* amorphous In-Ga-Zn oxide (In:Ga:Zn = 1:1:4), H atom (of a hydroxyl; nearest O at 0.979 and 1.88 Å; its O has Ga at 1.99 Å (which has 5 O), Zn at 2.01 Å (4 O), Zn at 2.18 Å (5 O)) at interstitial H (charge +1; as a hydroxyl; nearest metals Zn at 2.4 Å, Ga at 2.5 Å, Zn at 2.7 Å, Zn at 2.7 Å and Zn at 2.7 Å): HSE06 on r2SCAN geometries (remark: such values missed their lab check, which had only other elements; a learned potential made the glass; includes a lasting rearrangement of the glass) ²H C_Q 0.252 MHz, η (EFG) 0.01
* a-InGaZnO4 at a low density of 5.53 g/cm³, H atom (neighbours Zn at 1.67 Å (which has 3 O), Zn at 1.67 Å (1 O); nearest O at 2.45 and 2.85 Å) at an O vacancy holding one H (charge -1; as H on metal; the missing O was bonded to 1 In and 2 Zn; nearest metals Zn at 1.2 Å, In at 1.9 Å, Zn at 2.1 Å, Ga at 3.1 Å and Zn at 3.7 Å): r2SCAN meta-GGA (remark: such values missed their lab check, which had only other elements; a learned potential made the glass; metals trap two of the electrons, and in HSE06 such forms are almost never as stable as charge +1; includes a lasting rearrangement of the glass) ²H C_Q 0.054 MHz, η (EFG) 0.53